First-principles data

compound; symmetry; system; theory; remark; result
tetragonal BeTe; P4_2/mnm; -; DFT-r2SCAN; -; formation energy -0.4 eV/atom
rhombohedral NiGeF6; R-3; -; DFT-PBEsol; -; elastic Debye temperature 425.6 K
monoclinic TlCl2Br; Cm; at 3 GPa; SevenNet-l3i5+D3(BJ) (machine-learned potential); -; volume 26 Å³/atom
In3AlAs4; P3m1; +1.5% biaxial strain in the (0001) plane; r2SCAN+D3(BJ)-ATM; -; volume 27 Å³/atom
monoclinic Al3InN2As2; Cm; -; DFT-HSE06; doubtful: it includes the strain energy of another functional's geometry; formation energy -0.5 eV/atom
rhombohedral VCu3S3Se; R3m; -0.75% uniaxial strain along [11-20]; WC; -; "energy relative to the unstrained cell 0.186 meV/atom; uniaxial stress, positive in tension -0.397 GPa"
trigonal MnSeF; P3m1; -; rVV10; -; volume 18 Å³/atom
tetragonal Au8TiZrSc2; I4/mmm; -; HSEsol; -; calculated band gap 0.0 eV
hexagonal ordered Sn0.25Si0.75; P-6m2; +1% uniaxial strain along [0001], other dimensions held; DFT (LDA); -; density of states within about 0.2 eV of the Fermi level 0.115 states/eV per atom
Hf3Al2B4; R32; +0.8% uniaxial strain along [1-100]; DFT-PBEsol; -; lowest optical phonon at the zone centre (negative if imaginary) 113.6 cm⁻¹
tetragonal VNa2KO4; I-42m; -; LDA+U; -; "elastic constant C33 53.07 GPa; elastic constant C44 21.08 GPa; Poisson's ratio (Hill average) 0.329; longitudinal speed of sound in a polycrystal 5.197 km/s; transverse speed of sound in a polycrystal 2.624 km/s; elastic Debye temperature 363.3 K"
triclinic In2ZnS2Te2; P1; -; optB86b-vdW; doubtful: it includes the strain energy of another functional's geometry; formation energy -0.5 eV/atom
trigonal MgCsSbBr6; P312; at 1.5 GPa; BEEF-vdW; -; volume 37 Å³/atom
cubic PdCu4Au; F-43m; -; DFT-HSE06; -; formation energy -0.1 eV/atom
rhombohedral OsCsF6; R-3m; -; DFT-HSE06; -; formation energy -2.3 eV/atom
Mg3Zn3S4Se2; P4mm; -; DFT-PBEsol; doubtful: the gap is so narrow that the bands may be inverted; electron effective mass 0.27 m_e
tetragonal OsBeSi; I4mm; -; LAK; -; volume 11 Å³/atom
trigonal GaSnAgF6; P3; +3% biaxial strain in the (0001) plane, other dimensions held; DFT-HSE06; -; calculated band gap 4.9 eV
Y2GaTe; R-3m; -; DFT-PBEsol; -; bulk modulus 65 GPa
rhombohedral V2CGe; R3m; -; SevenNet-0 (machine-learned potential); -; volume 12 Å³/atom
orthorhombic AlB2PAs2; Imm2; +3.6% uniaxial strain along [010], other dimensions held; HSEsol; -; calculated band gap 1.2 eV
InSeS; P21/c; -; DFT (LDA); doubtful: it includes the strain energy of another functional's geometry; formation energy -0.4 eV/atom
orthorhombic NbWC2; Pmm2; on the lattice of WMoC2; HISS; -; calculated band gap 0.0 eV
hexagonal In2Ni3Ge; P6/mmm; -0.8% biaxial strain in the (11-20) plane; TM; -; density of states within about 0.2 eV of the Fermi level 0.552 states/eV per atom